DFT (r2SCAN) predicts that Sr$_2$TiTaO$_6$ (No. 225) has a net magnetic moment μ of 0.0 μ_B/atom.
DFT (r2SCAN) gives MnCrSe2 (C2/m) a net magnetic moment μ of 0.0 μ_B/atom.
r2SCAN+rVV10 gives KTi3Te6 (#162) (remark: the magnetic order is undecided) a net magnetic moment μ of 0.1 μ_B/atom.
hybrid DFT (HSE06) gives Si$_2$B$_2$O$_7$ (No. 31) a net magnetic moment μ of 0.0 μ_B/atom.
DFT (r2SCAN) gives ScCuSi2As4 (I-4) a net magnetic moment μ of 0.0 μ_B/atom.
DFT (r2SCAN) predicts that Zn4GeSiS4 (R3m) has a net magnetic moment μ of 0.0 μ_B/atom.
DFT (r2SCAN) predicts that Mg$_3$BeSi$_2$O$_8$ (No. 146) has a net magnetic moment μ of 0.0 μ_B/atom.
hybrid DFT (HSE06) gives Zn$_2$Al$_3$SiAsTe$_7$ (No. 6) a net magnetic moment μ of 0.0 μ_B/atom.
DFT (r2SCAN) gives LuTiN$_2$ (No. 166) a net magnetic moment μ of 0.0 μ_B/atom.
revTPSS gives perovskite CaNiH$_3$ a net magnetic moment μ of 0.0 μ_B/atom.
r2SCAN+rVV10 gives BaAlON (No. 61) a net magnetic moment μ of 0.0 μ_B/atom.
hybrid DFT (HSE06) gives LiMg2AuAs2 (I-42d) a net magnetic moment μ of 0.0 μ_B/atom.
r2SCAN+U predicts that perovskite MnVO$_3$ (No. 62) has a net magnetic moment μ of 0.0 μ_B/atom.
DFT (r2SCAN) predicts that ScHf3N4 (Pm-3m) has a net magnetic moment μ of 0.0 μ_B/atom.
r2SCAN0 predicts that Y$_2$W$_3$O$_{12}$ (No. 32) has a net magnetic moment μ of 0.0 μ_B/atom.
DFT (PBEsol) gives PaMnC2 (#129) a net magnetic moment μ of 0.4 μ_B/atom.
HSE06+D3 gives (SF$_3$)(BF$_4$) (No. 198) a net magnetic moment μ of 0.0 μ_B/atom.
DFT (r2SCAN) predicts that CoPtSi (No. 62) has a net magnetic moment μ of 0.2 μ_B/atom.
DFT (r2SCAN) predicts that CaB2O4 (P21) has a net magnetic moment μ of 0.0 μ_B/atom.
DFT (r2SCAN) gives Sc$_3$IrC$_4$ (No. 71) a net magnetic moment μ of 0.0 μ_B/atom.
DFT (r2SCAN) gives CaGdCoNi$_3$ (No. 160) a net magnetic moment μ of 0.8 μ_B/atom.
r2SCAN+rVV10 predicts that Ba3LaZr2Ti2N8 (Cm) has a net magnetic moment μ of 0.0 μ_B/atom.
DFT (r2SCAN) predicts that G-phase Ta$_6$Co$_{16}$Si$_7$ (remark: the magnetic order is undecided) has a net magnetic moment μ of 0.0 μ_B/atom.
r2SCAN+U predicts that Pb$_2$CrOsO$_6$ (No. 148) has a net magnetic moment μ of 0.0 μ_B/atom.
DFT (r2SCAN) gives NaSmRhTaO$_6$ (No. 11) (remark: 4f moments left out) a net magnetic moment μ of 0.0 μ_B/atom.
r2SCAN+U gives K$_3$VO$_4$ (No. 198) a net magnetic moment μ of 0.0 μ_B/atom.
DFT (r2SCAN) gives GeO2 (I-42d) a net magnetic moment μ of 0.0 μ_B/atom.
DFT (r2SCAN) gives CaBe$_3$O$_4$ (No. 190) a net magnetic moment μ of 0.0 μ_B/atom.
r2SCAN+rVV10 predicts that Tl$_2$PbCr$_2$O$_8$ (No. 166) has a net magnetic moment μ of 0.0 μ_B/atom.
DFT (r2SCAN) predicts that Ga$_2$SiS (No. 122) has a net magnetic moment μ of 0.0 μ_B/atom.
DFT (PBEsol) predicts that Ti$_3$CN (No. 160) (remark: the magnetic order is undecided) has a net magnetic moment μ of 0.1 μ_B/atom.
r2SCANh gives Ni$_3$TeO$_6$ (No. 146) (remark: the magnetic order is undecided) a net magnetic moment μ of 0.0 μ_B/atom.